Computed values

ωB97M-V/SMD//B3LYP-D4 predicts that Si–Si bond oxidation in SiH2(OH)-SiF3 (Si cluster model) by aqueous HO2⁻ (3 additional explicit water molecules, 1 M etchant, stepwise oxidation, alternative to the lowest pathway found) (remark: this method missed its lab check) has a Gibbs energy of activation at 25 °C taken as the largest increase from the reactants or any preceding minimum of 37.5 kJ mol⁻¹.
r2SCAN predicts that Pca2₁ Hf0.5Zr0.5O2 with 6.25% Ge on the cation sites (film orientation (111), biaxial strain +2%, one Hf15Zr15Ge2O64 SQS, switching path: uniform, via Pbcm, oxygen through the cation planes) (remark: the same calculation in r2SCAN+rVV10 missed its lab check; real films switch at far lower fields) has an intrinsic coercive field from the maximum slope of the switching path, forward of 21.4 MV/cm and a backward intrinsic coercive field (maximum-slope estimate from the switching path) of 19.0 MV/cm.
r2SCAN+SOC predicts that shandite-type Ni3In2S2 (r²SCAN geometry) has a ρ₀λ product along a (constant mean free path approximation) of 16.9 ×10⁻¹⁶ Ω m², a ρλ along the c axis at constant λ of 38.1 ×10⁻¹⁶ Ω m² and a product of bulk resistivity and electron mean free path ρ0λ (constant λ, conductivity averaged over directions) of 20.7 ×10⁻¹⁶ Ω m².
r2SCAN+rVV10//rev-vdW-DF2 gives the dissociation of adsorbed CF2O into adsorbed CFO and F on W(110) (remark: not checked against measurements) an energy change of the surface reaction, each species adsorbed on its own of -1.98 eV.
r2SCAN+rVV10 predicts that the band of the antisymmetric N-H stretch of weakly hydrogen-bonded NH2 bonded to Si (4 modes per cell) at the reacting site before the step N-MoF5* + NH3 → N-MoF4(NH2)* + HF (earlier: MoF6 binds at N-H and loses F as HF; one surface proton had also moved) on (0001)-oriented β-Si3N4 with 6.0 NH2 and 6.0 NH surface species per nm² (in-plane cell area of 1.5 nm²) (remark: such values missed their lab check in r2SCAN+rVV10; rough for a hydrogen-bonded group) has an anharmonicity-corrected wavenumber (Morse model) of 3453 cm^-1.
DD-r2SCAN predicts that a complex of Zn on the Ga site and Zn on the Ga site in InGaZnO4 (IGZO) (P2/m) (cation-ordered supercell, global-minimum configuration found per charge state) (remark: not checked against measurements) has a trace of the relaxation volume tensor for q = +1, EF at the VBM of 11.4 Å^3 and a defect relaxation volume in charge state +1 at EF = E_CBM of 15.0 Å^3.
scalar-relativistic r2SCAN gives an isolated neutral Zn–Au atom pair (lowest state found, repulsive part of V(R), classical collision of moving Zn with stationary Au, lab-frame projectile energy) (remark: not checked against measurements) a nuclear stopping cross section at 133 eV of 232 eV Å², a nuclear stopping cross section at 400 eV of 448 eV Å², a nuclear stopping cross section at 1332 eV of 841 eV Å² and a nuclear stopping cross section at 3996 eV of 1420 eV Å².
rev-vdW-DF2//r2SCAN+rVV10 predicts that the etch step (*Ge)(*Si)(*SiCl)SiCl + HCl(g) → (*Si)(*SiCl)SiCl2 + *GeH (HCl breaking the Si-Ge back bond; Ge in place of one of the site's Si neighbours) on (2×1)-reconstructed Si(100) surface with each dimer atom capped by a single Cl (simulation cell of 1.18 nm²) (remark: r2SCAN+rVV10 missed its lab check on barriers) has a forward barrier from the adsorbed state of 1.52 eV, an E(TS) − E(separated reactants) of 1.37 eV, an energy barrier for the reverse reaction of 1.08 eV and an overall reaction barrier, taken as the greatest climb from any state to one after it of 1.52 eV.
r2SCAN+rVV10//rev-vdW-DF2 gives CH3NH* → CH3* + NH* on Mo(111) (remark: not checked against measurements) an energy change of the surface reaction, each species adsorbed on its own of -0.66 eV.
PBE0-D3(BJ)//ωB97X-D3(BJ) gives the gas-phase dissociative electron attachment e⁻ + GaF3(NCMe) → GaF3⁻ + MeCN (NCMe: acetonitrile) (remark: not checked against measurements) a minimum energy thermochemically required for the reaction at 0 K of -0.71 eV.
ωB97M-V//ωB97X-D3(BJ) gives the reaction TiF3Cl(g) + e⁻ → TiF2Cl⁺(g) + F(g) + 2e⁻ (remark: not checked against measurements) a minimum energy thermochemically required for the reaction at 0 K of 14.83 eV.
HSE06 (partly with r2SCAN force constants) + T-matrix and Boltzmann transport predicts that a Mo substitutional on Al in AlAs (aluminum arsenide) (charge state +1, 2 unpaired electrons, free-carrier scattering neglected, defect concentration 1 × 10²⁰ cm⁻³) (remark: the same calculation in r2SCAN missed its lab check on dopants that give free carriers; the defect's scattering is probably a little low; leaves out scattering by the defect's spin or reorientation) has a lattice contribution to the thermal conductivity at 200 K of 55.3 W/m·K, a lattice contribution to the thermal conductivity at 400 K of 32.3 W/m·K and a lattice contribution to the thermal conductivity at 600 K of 23.2 W/m·K.
ωB97M-V//ωB97X-D3(BJ) gives formation of rearranged CH2ClCH2⁺ from CH2ClCH2Cl⁺ by Cl-atom loss in the gas phase (parent molecule: 1,2-dichloroethane) (remark: not checked against measurements) a dissociation energy D_0 of 0.59 eV.
r2SCAN-D4/SMD//B3LYP-D4 predicts that Si(OSiH3)2Cl–OSiH3 + H3O⁺(aq) (Si–O acid hydrolysis, SiO2 cluster model) (with 3 extra explicit water molecules and 1 M etchant, via an associative route other than the lowest route identified) (remark: this method missed its lab check; a structure keeps a stray imaginary mode; probably too high, as the hydronium must stay beside the bond) has a Gibbs energy of activation at 25 °C taken as the largest increase from the reactants or any preceding minimum of 122.5 kJ mol⁻¹.
optB88-vdW//rev-vdW-DF2 predicts that the reaction Ti(CH3CH(CH3)OH)(CH3CH(CH3)O)N* → Ti(CH3CH(CH3)O)N* + CH3CH(CH3)OH* on N/Ti-terminated TiN(100) (remark: this method puts whole depositions too far uphill) has an energy change of the surface reaction, each species adsorbed on its own of 0.79 eV.
RPBE//rev-vdW-DF2 gives an adlayer of CH3 on Al-terminated γ-TiAl(110) (1.37 nm² cell) (remark: not checked against measurements) a mean adsorption energy per adsorbate at 0.7 per nm² (negative values mean binding) of -1.57 eV.